DFT results

formula	symmetry	method	remark	result
trigonal CaCd2P2 (0001)/tetragonal HfO2 (001), lattice match 2	-	r2SCAN+rVV10	-	work of interfacial separation 0.709 J/m²; minimum distance across the interface d_min 2.31 angstrom; dipole potential step across the interface -0.619 eV
tetragonal BiOF (001)/cubic MgO (100)	-	r2SCAN+rVV10	-	work of interfacial separation 0.625 J/m²; minimum distance across the interface d_min 2.10 angstrom; dipole potential step across the interface 0.0854 eV
Lu3Si5 in contact with Ge (111)	-	r²SCAN	-	interfacial energy γ 0.303 J/m²
cubic Na (110)/orthorhombic BaPdS2 (010)	-	r2SCAN+rVV10	this method failed a lab check: work of separation	work of interfacial separation 0.765 J/m²
TiN (001)/anti-anatase-structured Mo2N (100)	-	r2SCAN+rVV10	-	interface distance d_int 2.13 angstrom
AgAlTe2	I-42d	r²SCAN	-	formation energy per atom -0.4 eV atom⁻¹
cubic RbI (110)/orthorhombic TlI (001)	-	r2SCAN+rVV10	-	work of interfacial separation 0.240 J/m²; minimum distance across the interface d_min 3.45 angstrom; dipole potential step across the interface -0.708 eV
a-In0.5Y0.5O0.91N0.39/4H-SiC insulator-semiconductor interface	-	r2SCAN with hybrid band edges	a learned potential made the glass; this method failed a lab check: barrier for electrons	electron barrier height -1.69 eV
cubic Sr3BiN (110)/tetragonal NiSi3P4 (102)	-	r2SCAN+rVV10	-	work of interfacial separation 0.864 J/m²; minimum distance across the interface d_min 3.04 angstrom; dipole potential step across the interface -3.21 eV
P4/nmm InBi(102) on P63/mmc Ru(0001), fit 2	-	r2SCAN+rVV10	-	work of interfacial separation 2.39 J/m²; minimum distance across the interface d_min 2.71 angstrom; contact potential difference -1.07 eV
orthorhombic BaZnOS (001) covered by trigonal CaMg2As2 (0001)	-	r2SCAN+rVV10 with HSE06 band edges	-	valence band discontinuity ΔE_v (positive if higher in CaMg2As2) 0.240 eV; conduction band discontinuity ΔE_c (positive if higher in CaMg2As2) -1.30 eV
MoTeS on PtSeTe	-	HSE06 with r2SCAN's spin-orbit shift	unreliable, as it has next to no gap	theoretical bandgap of PtSeTe 1.13 eV; theoretical bandgap of MoTeS 1.49 eV
Si1−xGex (x = 0.03125)–Ge heterointerface, pseudomorphic on Si0.96875Ge0.03125(001)	-	HSE06+SOC	-	conduction band discontinuity ΔE_c (positive if higher in Ge) 0.392 eV; valence band discontinuity ΔE_v (positive if higher in Si0.96875Ge0.03125) -1.02 eV; theoretical bandgap of Si0.96875Ge0.03125 1.10 eV; theoretical bandgap of Ge 0.473 eV
hexagonal TaSi2 (0001)/orthorhombic CaZrO3 (010) interface, lattice match 2	-	r2SCAN+rVV10 with HSE06 band edges	this method failed a lab check: a barrier's change between two metals on one substrate	electron barrier height 1.79 eV; hole barrier height 3.84 eV
cubic LaPd3 (111)/hexagonal AlN (10-10)	-	r2SCAN+rVV10	this method failed a lab check: work of separation	work of interfacial separation 2.49 J/m²
Pa-3 PtP2(100) on Pnma LaYO3(100)	-	r2SCAN+rVV10	-	work of interfacial separation 1.50 J/m²; minimum distance across the interface d_min 1.63 angstrom; dipole potential step across the interface 2.10 eV
cubic PdCu3 (100)/triclinic HfZrO4 (001) [baddeleyite (001)]	-	r2SCAN+rVV10	this method failed a lab check: work of separation	work of interfacial separation 1.44 J/m²
P63/m Nb3Te4(10-10) on R-3c LaAlO3(11-20), fit 2	-	r2SCAN+rVV10 with HSE06 band edges	this method failed a lab check: a barrier's change between two metals on one substrate	electron barrier height 1.11 eV; hole barrier height 4.13 eV
cubic Al (100)/tetragonal PdSe (001)	-	r2SCAN+rVV10	-	minimum distance across the interface d_min 2.42 angstrom; dipole potential step across the interface -0.861 eV
hexagonal Ru (10-10)/tetragonal Ga2AsP (001) [zincblende (100)]	-	r2SCAN+rVV10	-	minimum distance across the interface d_min 2.29 angstrom; dipole potential step across the interface 0.448 eV
cubic ThTe (111)/cubic HfO2 (111)	-	r2SCAN+rVV10	-	minimum distance across the interface d_min 2.31 angstrom; dipole potential step across the interface 0.574 eV
In0.75Ga0.25As0.1875P0.8125/In0.5Al0.5As0.6875P0.3125 on In0.625Al0.375As(001)	-	HSE06+SOC	-	conduction band discontinuity ΔE_c (positive if higher in In0.5Al0.5As0.6875P0.3125) 0.373 eV; valence band discontinuity ΔE_v (positive if higher in In0.75Ga0.25As0.1875P0.8125) 0.0699 eV; theoretical bandgap of In0.75Ga0.25As0.1875P0.8125 1.10 eV; theoretical bandgap of In0.5Al0.5As0.6875P0.3125 1.55 eV
Ir2Si in contact with Ge (111)	-	r²SCAN	-	interfacial energy γ 0.881 J/m²
cubic HoAs (100)/cubic Cu (100)	-	r2SCAN+rVV10	-	work of interfacial separation 1.93 J/m²; minimum distance across the interface d_min 2.53 angstrom; contact potential difference -0.606 eV